Simulation summary

[GLLB-SC] yttrium aluminum oxide (YAl3O6) (No. 146), +1.6% uniaxial strain along [0001]: electron effective mass = 0.46 m_0